Simulation summary

Formula & Space group & Theory & Calculated band-gap energy [eV] \\
\hline
Sn2Te & P63/mmc & PBEsol & 0.00 \\